r2SCAN run on CaSn3Te4 (Pm-3m) (remark: doubtful) finished: enthalpy of mixing ΔH_mix from the Fm3̄m end members SnTe and CaTe = 10.86 meV atom⁻¹